Computed values

- Ge2Na2O7Zr (space group P-1), S-on-O substitution (S_O) (site 4 of 7), 1 in 14: HSE06 substitutional energy 2.42 eV
- Nb11Ta(001) surface (space group Immm), 9.8 Å film: HSE06 density of states within about 0.2 eV of the Fermi energy 0.670 states/eV per atom
- CdS5SeZn5 (space group P2): PET-OMAD-S (machine-learned potential) volume 20.6 Å³ per atom
- Co4Ir2Pt(100) surface (space group Imm2), 3.9 Å film: PBEsol mean NN distance 2.411 Å, height difference between the highest and lowest nuclei in the film 2.655 Å, shortest interatomic distance 2.275 Å
- Ga3PdSc2 (space group P63/mmc), neutral H interstitial (H_i), 36-atom cell: HSE06 density of states within about 0.4 eV of the Fermi energy 0.553 states/eV per atom
- Cl6InSb (space group P312), neutral native Sb interstitial (Sb_i), 24-atom cell: r²SCAN+D3(BJ) largest host-atom relaxation distance 1.786 Å
- CuMgSb (space group Cmc21), neutral Mg-on-Sb antisite (Mg_Sb), 24-atom cell: HSE06 density of states within about 0.4 eV of the Fermi energy 0.148 states/eV per atom
- NbNi4Rh (space group F-43m), Hf-on-Nb substitution (Hf_Nb), 1 in 4: mBEEF (remark: doubtful: it includes the strain energy of another functional's geometry) substitutional energy -0.92 eV
- cobalt digermanide, slab model of the (100) surface, about 7 Å thick, with Pt for the outermost Co: HISS+SOC density of states within about 0.2 eV of the Fermi energy 0.340 states/eV per atom
- Ge11Sn (space group P-4m2), B-on-Ge substitution (B_Ge) (site 1 of 6), 1 in 44: SevenNet-0 (machine-learned potential) substitutional energy 1.11 eV
- AlAu (space group Cmcm), Cd-on-Al substitution (Cd_Al), 1 in 12: PBEsol substitutional energy 0.63 eV
- Ga2In4P3Sb3 (space group C2), neutral P-on-In antisite (P_In) (site 2 of 2), 24-atom cell, from the pure elements: PBEsol (remark: doubtful: it relaxed to a cell whose proportions differ from the given one's by over 8%) energy of formation 1.75 eV
- HgSe2Te (space group C2/m), neutral Hg-on-Te antisite (Hg_Te), 36-atom cell, from the pure elements: HSE06+D3(BJ) (remark: doubtful: it includes the strain energy of another functional's geometry) energy of formation -0.12 eV
- alpha-tin: vdW-DF-cx density of states within about 0.4 eV of the Fermi energy 0.084 states/eV per atom
- Au4Ge3MgSr2 (space group P-4m2), Ag-on-Au substitution (Ag_Au) (site 1 of 3), 1 in 16: HSE06 density of states within about 0.4 eV of the Fermi energy 0.327 states/eV per atom
- Ca4MgSr(110) surface (space group P4/mmm), 8.5 Å film: HSE12s E_vac − E_F 2.81 eV